* β-silicon nitride, nitrogen vacancy, S = 1/2 center of charge -2 and roughly Cs symmetry, on the N site coordinated by 3 Si at 1.74 Å on average: r²SCAN on HSE06 geometries net spin on all the N atoms 0.29 electrons, net spin on all the Si atoms 0.71 electrons